Simulation summary

## PtS₂ (platinum disulfide) (P3̄m1)
PBE results
remark: doubtful: it includes the strain energy of another functional's geometry
E_f: -0.33 eV per atom
measured: formation enthalpy = -108.8 kJ/mol

## W3MoTe2Se6 (Pm)
PBE results
remark: doubtful: it includes the strain energy of another functional's geometry
E_f: -0.38 eV per atom

## ordered In₀.₄Sc₀.₆N (Immm)
optB88-vdW results
remark: doubtful: it includes the strain energy of another functional's geometry
E_f: -1.26 eV per atom

## MnNi4 (I4/mmm)
PBEsol results
remark: doubtful
E_f: 0.02 eV per atom

## rhombohedral Sb2Se3 (R-3m), sheet, 1 layer
optB88-vdW results
remark: doubtful: it includes the strain energy of another functional's geometry
E_f: -0.20 eV per atom

## SrAlGe (P6̄m2)
r2SCAN results
remark: doubtful: it includes the strain energy of another functional's geometry
E_f: -0.55 eV per atom

## ordered Hf₁.₅Zr₀.₅WN₃ (R3)
r2SCAN results
E_f: -1.06 eV per atom

## Ge₃N₄ (germanium nitride) (I4̄3d)
PBE+D3(BJ) results
remark: doubtful: it includes the strain energy of another functional's geometry
E_f: 0.00 eV per atom
measured: Ge3N4 (phase not stated): formation enthalpy = -68.2 kJ/mol (298 K)

## CoNiSi₄ (P4/mmm)
WC results
remark: doubtful: it includes the strain energy of another functional's geometry
E_f: -0.50 eV per atom

## Rh2Co3CuNi2 (Fmm2)
PBEsol results
remark: doubtful: it includes the strain energy of another functional's geometry
E_f: 0.11 eV per atom

## Ti3VSi4 (Pmmm)
PBEsol results
E_f: -0.55 eV per atom

## Ti₃W (Fm3̄m)
PBE results
remark: doubtful: it includes the strain energy of another functional's geometry
E_f: 0.07 eV per atom

## Nb₄SiCN₂ (I4/mmm)
revPBE results
E_f: -0.42 eV per atom

## ordered In₀.₇₅Al₀.₂₅P₀.₇₅Sb₀.₁₂₅As₀.₁₂₅ (Cm)
LDA results
remark: doubtful: it includes the strain energy of another functional's geometry
E_f: -0.26 eV per atom

## Sc₂AlN₃ (Cmc2₁)
PET-OMat-S (machine-learned potential) results
E_f: -1.64 eV per atom

## ordered Hf₀.₂₅Ti₀.₇₅O₂ (C222)
PBE results
remark: doubtful: it includes the strain energy of another functional's geometry
E_f: -3.16 eV per atom

## RbAgHfTe3 (P21/m)
LDA results
remark: doubtful: it includes the strain energy of another functional's geometry
E_f: -0.77 eV per atom

## Ge₂Sc₂SeTe₄ (Cm)
PBEsol results
E_f: -0.74 eV per atom

## Ta3Nb2WC6 (P-62m)
r2SCAN results
E_f: -0.25 eV per atom

## TiWTa₂Ge₄Si₄ (C222)
WC results
remark: doubtful: it includes the strain energy of another functional's geometry
E_f: -0.33 eV per atom

## ordered Cd₀.₇₅Zn₀.₂₅Se (Cm)
PBEsol+D3(BJ) results
remark: doubtful: it includes the strain energy of another functional's geometry
E_f: -0.46 eV per atom

## ordered W₀.₅Mo₀.₅Se₂ (C2/m)
PBE+D3(BJ) results
E_f: -0.62 eV per atom

## GeCSi4 (C2221)
PBE results
remark: doubtful: it includes the strain energy of another functional's geometry
E_f: 0.12 eV per atom

## Ga₂AlN₂P (Cm)
r2SCAN results
E_f: -0.57 eV per atom

## ordered W₀.₅Mo₀.₅STe (Cm)
rev-vdW-DF2 results
E_f: -0.55 eV per atom

## ordered NiSi₀.₅Ge₀.₅ (Pmc2₁)
MACE-MPA-0 (machine-learned potential) results
E_f: -0.39 eV per atom

## ordered Zr₀.₇₅Ti₀.₂₅O₂ (I4̄2m)
r2SCAN results
E_f: -3.63 eV per atom

## In₅AlAs₆ (Cm)
PET-MAD-S 1.6+D3(BJ) (machine-learned potential) results
E_f: -0.40 eV per atom

## ScAl₂N₃ (Cc)
PBEsol results
remark: doubtful: it includes the strain energy of another functional's geometry
E_f: -1.56 eV per atom

## La₄Y₂O₉ (C2/m)
PBE results
E_f: -3.43 eV per atom

## SnGeBi4Te8 (Cm)
rSCAN results
remark: doubtful: it includes the strain energy of another functional's geometry
E_f: -0.20 eV per atom

## Ca₂TiNbO₆ (P4/mmm)
LDA results
remark: doubtful: it includes the strain energy of another functional's geometry
E_f: -3.43 eV per atom